First-principles data

ordered Cd0.5Hg0.5Se0.5Te0.5 in R3m, +1% uniaxial strain along [0001], other dimensions held
functional: DFT (LDA)
energy relative to the unstrained structure: 0.764 meV per atom
stress along the uniaxial loading direction (positive for tension): 0.794 GPa

indium gallium antimonide In2GaSb3 in I-4m2
functional: PET-OMat-S (machine-learned potential)
remark: without LO-TO splitting
top zone-centre optical mode: 190 1/cm